DFT results

compound, symmetry, theory, result
SrZrSe2, P6_3/mmc, SevenNet-l3i5 (machine-learned potential), Hill-averaged shear modulus G_H 33.58 GPa; modulus of elasticity (Hill average) 85.50 GPa; elastic stiffness constant C11 91.77 GPa; elastic stiffness constant C12 44.84 GPa; elastic stiffness constant C13 43.28 GPa; elastic stiffness constant C33 123.3 GPa
PbGe7, I-42m, HSE06, DOS near E_F (about ±0.2 eV) 0.006 states/eV per atom